Computed values

We ran MACE-MPA-0 (machine-learned potential) on the manganese hafnium fluoride MnHfF$_{6}$ in No. 148 (remark: doubtful; without LO-TO splitting) and found that its highest zone-center phonon is 630 cm-1.
We ran HSE06+D3 on tetragonal CHN in No. 107 (remark: without LO-TO splitting) and found that its highest zone-center phonon is 3207 cm-1.